At the DFT-r2SCAN level, Pb₃GeTeSSe₂ (C2/m, monoclinic) shows a computed min. direct gap of 0.632 eV.